Calculated properties

TaHf2Se3Te3 (P3m1, #156), neutral Se vacancy (site 2 of 3), pure-element reservoirs, 36-atom supercell by PET-OMat-S (machine-learned potential) (remark: doubtful: it includes the strain energy of another functional's geometry) → formation energy 3.46 eV
Zn3CdSi2O8 (Imm2, #44), Ge at the Si position, site fraction 1/4 by TM (remark: doubtful: it includes the strain energy of another functional's geometry) → ΔE_sub 2.66 eV
Cs3BAs2 (C2/c, #15) by DFT (r2SCAN) → average distance d_avg from B to the 2 nearest atoms 1.872 Å
BiRuSb(100) surface (P21/c, #14), d_slab = 11.4 Å by DFT-PBEsol → surface energy per unit area 1.00 J m⁻²